| Formula | Space group | System | Method | Remark | Result |
|---|---|---|---|---|---|
| diamond cubic Si | Fd-3m, #227 | substitutional Bi (Bi_Si), charge +1, atom: Si with 3 Si at 2.34 Å and 1 Bi at 2.62 Å, 2.6 Å from the defect | HSE06 ΔSCF on r²SCAN geometries | such values missed their lab check; one k-point can split like atoms by about 0.3 eV; the frozen core may make Si's shifts 10 to 20% too large | change in silicon 2p binding energy from its perfect-crystal value 0.53 eV |
| NiSi(010) without adsorbates, in the Pnma convention that takes b as the shortest axis | - | reaction Ru(tmm)(CO)3 → Ru(tmm)(CO)2* + CO* (Ru(tmm)(CO)3 = tricarbonyl(trimethylenemethane)ruthenium) at a full inhibitor layer of (dimethylamino)trimethylsilane (bound by SiMe3(NMe2) → SiC5H14N* + ½ H2; 0.9 per nm²), 10 Pa gas pressure, 1.13 nm² cell | transition-state theory on rev-vdW-DF2//r²SCAN+rVV10 | not checked against measurements; the product can fall back, so it assumes a further step that takes 1 s; the slab has a lower form; with estimated vibrations | base-10 logarithm of the per-site net rate in s⁻¹ at 150 °C, assuming no competing reactions 3.4; base-10 logarithm of the per-site net rate in s⁻¹ at 250 °C, assuming no competing reactions -0.1; base-10 logarithm of the per-site net rate in s⁻¹ at 350 °C, assuming no competing reactions -2.6 |
| a Si dangling bond (backed by two Si and one Ge) near the interface of nitrided SiO2 on Si0.75Ge0.25(110) strained to Si | - | 0.9 Å into the Si0.75Ge0.25 from interface 2, total charge 0, reaction: Si• + H2 → Si-H + H | r²SCAN+rVV10 + transition-state theory with a kT/h prefactor | one path at one site in one model; the released atom ends up bonded, not free; the same calculation in HSE06 missed its lab check | lg(kf/s⁻¹), ZPE-corrected, at 125 °C 2.0; lg(kf/s⁻¹), ZPE-corrected, at 400 °C 6.7; zero-point-corrected log10 of the reverse reaction rate in s⁻¹ at 125 °C 7.7; zero-point-corrected log10 of the reverse reaction rate in s⁻¹ at 400 °C 10.1 |
| tetragonal Hf0.25Zr0.75O2:Ge (P42/nmc, Ge at 6.25% of cations) | - | stress-free, Zr23Hf7Ge2O64 SQS supercell, one configuration | PBEsol | not checked against measurements; the cell is held, and may deform if free | orientationally averaged ε∞ 5.43 |
| O diffusion along the Σ5 (210)[001] symmetric tilt grain boundary in bcc Mo | - | - | PBEsol | the same calculation in r2SCAN missed its lab check; the saddle lies below the minimum in this method, so it's no true barrier | activation energy difference relative to bulk diffusion, along the easiest direction 0.85 eV; segregation-corrected activation energy difference, Qgb + E_seg − Q_bulk (easiest direction) -1.77 eV |
| gas-phase reaction ReO3Br → ReO3 + Br | - | - | r²SCAN-D4//PBE0-D3(BJ) | - | bond dissociation energy at 298 K (as an enthalpy) 363.1 kJ mol⁻¹ |
| surface reaction Hf(NH2)Br_ads → Hf(NH)Br_ads + H_ads on HfN(100), Hf/N termination | - | - | rev-vdW-DF2 | this method puts whole depositions too far uphill; the program warned about an electronic state | reaction energy with each species adsorbed separately -0.30 eV |
| decomposition of surface-bound CH3CH2OH to surface-bound CH3CHOH and H on Ir(111) with 11.6 coadsorbed F atoms per nm² | - | in-plane cell area 1.03 nm² | optB88-vdW//rev-vdW-DF2 | not checked against measurements | reaction energy with each species adsorbed separately 0.02 eV |
| monoclinic (P21/c) Hf0.5Zr0.5O2 with Gd on 12.5% of the cation sites, Ce on 6.25% of the cation sites and compensating vacancies on 3.12% of the O sites | - | stress-free, one quasi-random Hf13Zr13Gd4Ce2O62 cell | PBEsol | not checked against measurements | minimum pseudocubic lattice parameter 5.195 Å; intermediate pseudocubic lattice parameter 5.234 Å; longest cell edge in the pseudocubic setting 5.349 Å |
| Ti adatom on a freestanding GaS monolayer | - | - | HSE06 | the same atoms are lower as another defect; an unsure charge correction; such values missed their lab check | (1−/2−) thermodynamic transition level above the valence band edge 3.44 eV; (1−/2−) thermodynamic transition level below the conduction band edge -0.20 eV; ε(-1/-2) − E_vac -3.33 eV |
| the gas-phase dissociation MoClI⁺ → MoCl⁺ + I | - | - | ωB97M-V//ωB97X-D3(BJ) | not checked against measurements; includes a large, rough spin-orbit shift | ΔE of dissociation at 0 K 2.06 eV |
| unsupported 8-cation-layer slab model of the (01-12) surface of α-Ga2O3 (corundum, R-3c) | - | 1 adsorbed H2O per face per 27 Å² surface unit cell, indices based on a 5.0 × 5.0 × 13.4 Å unit cell | one-shot HSE06 on r²SCAN+rVV10 orbitals and geometries | not checked against measurements; sensitive to the arrangement of H; the k-mesh can miss a band edge | IP (average of both sides) 7.58 eV; electron affinity χ (two-surface average) 3.25 eV; theoretical electronic band gap (counting any surface states) 4.3 eV |
| amorphous Ta2O5 with 4.7×10¹⁴ OH/cm² | - | reaction O-H* + MoO2Cl2 → O-MoOCl2(OH)*, 10 Pa gas pressure, 1.27 nm² cell | transition-state theory on HSE06-D3(BJ)//r²SCAN+rVV10 | r2SCAN+rVV10 missed its lab check on sticking probabilities; a lower path may exist; a proton moves first, over the path's highest saddle; includes a surface proton's move; one patch of a glass that a learned potential made; other bonds change too; the slab has a lower form | log10 of the forward rate constant from the adsorbed state (s⁻¹) at 250 °C 11.8 |
| interstitially incorporated N2 molecule in amorphous indium-zinc oxide (In:Zn molar ratio of 2:1) | - | charge 0, as an N2 molecule, with N bonded to Zn at 2.43 Å, and N bonded to no metal | r2SCAN | a learned potential made the glass | nitrogen–nitrogen bond length 1.099 Å; ω_max of the defect (harmonic, host fixed) 2312 1/cm; Bader charge averaged over those N atoms -0.08 e |
| In5RhLa | P4/mmm, #123 | r2SCAN-optimized geometry | PBEsol | - | resistivity–mean free path product for transport along a, constant-λ approximation 15.7 ×10⁻¹⁶ Ω m²; ρ₀λ product along c (constant mean free path approximation) 22.1 ×10⁻¹⁶ Ω m²; resistivity × mean free path (constant MFP, based on direction-averaged conductivity) 17.4 ×10⁻¹⁶ Ω m² |
| a-InGaZnO4 (low density, 5.24 g/cc) | - | O atom (bonded to 1 In and 2 Ga; 3.82 Å from the defect) at interstitial H (charge +1; as a hydroxyl; nearest metals Ga at 2.4 Å, In at 2.6 Å, Zn at 3.2 Å, Zn at 3.4 Å and Ga at 3.8 Å) | HSE06 on r²SCAN geometries | such values missed their lab check; a learned potential made the glass; the structure isn't a minimum in HSE06 | ¹⁷O NMR quadrupolar coupling parameter C_Q 6.45 MHz |
| CsCl-type RhAl(110)–O–CsCl-type RhAl(110) junction with 3.2 O atoms per nm² | - | layers listed bottom to top, close-packed directions aligned | LAK + Landauer transport | the same calculation in r2SCAN missed its lab check on sharp joins of pure metals; an idealized interface | Sharvin-corrected specific resistance 3.51 fΩ m²; mean electron reflectivity 58.6 %; area-normalized Landauer conductance 0.1669 ×10¹⁵ S/m² |
| beta-Si3N4 | - | Si-site Ta (Ta_Si), charge 0, spin 1/2, about Cs symmetry, nucleus: Si with 4 N at 1.69 to 1.77 Å, 2.97 Å from the atom with the most spin | PBEsol on HSE06 geometries | - | integrated spin magnetization in the atom's Voronoi volume 0.014 electrons |
| elementary step CCHCHCO* + * → CHCHC* + CO* on Ru(0001) | - | - | harmonic transition-state theory on RPBE//rev-vdW-DF2 | the saddle is mainly another motion than the bond's breaking | log10 kf(200 °C) in s⁻¹ 7.1; log10 kf(300 °C) in s⁻¹ 8.2; log10 kf(400 °C) in s⁻¹ 9.0; base-10 logarithm of the per-site reverse rate constant in s⁻¹ at 300 °C and unit coverages 1.6 |
| gaseous W(CO)(N2) | - | name: carbonyl(dinitrogen)tungsten | ωB97M-V//ωB97X-D3(BJ) | a ground state's spin is unsure | relative electronic energy of the triplet (quintet = 0) 0.10 eV |
| amorphous HfO2 with 6.7×10¹⁴ F atoms/cm² | - | reaction Hf(CO)2* + 4 F* → Hf vacancy + HfF4(CO)2(g) at a top Hf atom (originally bonded to 5 F and 1 O), surface area of 1.19 nm² per cell | HSE06-D3(BJ)//r²SCAN+rVV10 | not checked against measurements; a state may be metastable; one patch of a glass that a learned potential made; the surface is metastable, as it has a lower form | desorption energy of the etching product 3.66 eV |
| atomic B adsorbate/Rh(211) system | - | - | rev-vdW-DF2 | - | Bader charge on the adsorbate (net) 0.22 e; change in work function due to adsorption of one adsorbate per 1.07 nm² 0.05 eV; maximum harmonic vibrational wavenumber of the adsorbate 568 1/cm |
| negative-ion formation pathway Ir(OH) + e⁻ → OH⁻ + Ir in the gas phase | - | - | ωB97M-V//ωB97X-D3(BJ) | not checked against measurements | thermochemical onset at 0 K 1.65 eV |
| polar orthorhombic (Pca21) HfO2 with Y on 12.5% of the cation sites and compensating vacancies on 3.12% of the O sites, with the dopants filling adjacent cation planes in turn, normal to the polar phase's c axis | - | stress-free, Hf28Y4O62 cell | r2SCAN | a more distorted form of the stress-free polar phase is lower | tr(ε^S)/3 (static, relative) 21.9; static dielectric constant along the long a axis at fixed strain 19.2; constant-strain static dielectric constant, b-axis component 22.7; clamped static relative permittivity along the polar axis c 23.6 |